{"formula": "Y2FeAu", "sg": "P4/mmm", "case": "+1.5% (001) biaxial strain", "xc": "WC", "electronic density of states near the Fermi level (within about 0.2 eV) [states/eV per atom]": 1.108, "average Fermi velocity [10⁵ m/s]": 3.186, "spin polarization near the Fermi level [%]": -40.62, "maximum local spin moment [μ_B]": 1.743, "orbital magnetic moment μL of the most magnetic species [μ_B]": 0.077, "⟨σ∥⟩ (tension positive) [GPa]": 1.516}
{"formula": "Zn4SnS5", "sg": "R-3m", "xc": "DFT (r2SCAN)", "mean atomic volume [A^3/atom]": 17.7}
{"formula": "Y2ScAlN4", "sg": "Cmmm", "xc": "PET-OMAD-S (machine-learned potential)", "ΔEf [eV per atom]": -1.55}
{"formula": "Hf2MnIr2NiAl2", "sg": "P-4m2", "xc": "PET-OMat-S (machine-learned potential)", "remark": "without LO-TO splitting", "highest Γ-point phonon frequency [cm⁻¹]": 310}
{"formula": "SnGeSe", "sg": "P4/nmm", "xc": "DFT (r2SCAN)", "mean atomic volume [A^3/atom]": 23.9}
{"formula": "C10H8N2S2", "sg": "P2_1/c", "case": "at a pressure of 1.5 GPa", "xc": "DFT (LDA)", "computed minimum direct band gap [eV]": 2.875}
{"formula": "HfAg4Zn", "sg": "F-43m", "case": "constrained to the HfLi4Zn lattice", "xc": "DFT (r2SCAN)", "mean nearest-neighbour distance [angstrom]": 2.713, "average distance from the Ag site to its 6 nearest neighbors [angstrom]": 2.568}
{"formula": "ordered Ge0.5Si0.5O2", "sg": "Cmmm", "xc": "MACE-MPA-0 (machine-learned potential)", "compression modulus [GPa]": 246}
{"formula": "Y3CoTe", "sg": "P2_1/m", "xc": "MACE-MPA-0 (machine-learned potential)", "lowest zone-center optical phonon frequency (negative if imaginary) [cm⁻¹]": 57.07}
{"formula": "α-elemental nitrogen", "sg": "Pa-3", "case": "initialized in the P213 phase", "xc": "r2SCAN+D3(BJ)", "energy per atom referenced to the R-3c structure [meV atom⁻¹]": -1.72}
{"formula": "LaCeCu2Ge2", "sg": "P-6m2", "xc": "MACE-MPA-0 (machine-learned potential)", "mean atomic volume [A^3/atom]": 21.5}
{"formula": "K3AlP2", "sg": "C2/c", "xc": "DFT (r2SCAN)", "remark": "doubtful", "directionally averaged hole effective mass (harmonic mean) [m_e]": 1.969}
{"formula": "InAu2Sb", "sg": "P4/mmm", "xc": "rSCAN", "remark": "doubtful: it includes the strain energy of another functional's geometry", "ΔEf [eV per atom]": -0.11}
{"formula": "orthorhombic barium indium oxide", "case": "+0.5% (001) biaxial strain", "xc": "DFT-PBEsol", "remark": "doubtful", "directionally averaged hole effective mass (harmonic mean) [m_e]": 0.709}
{"formula": "Pt3Ni5", "sg": "I-4m2", "case": "constrained to the Pt3Pd5 lattice", "xc": "BEEF-vdW", "magnetic moment [μB/atom]": 0.64}
{"formula": "Hf2N2Se", "sg": "P6_3/mmc", "xc": "DFT-PBEsol", "compression modulus [GPa]": 173}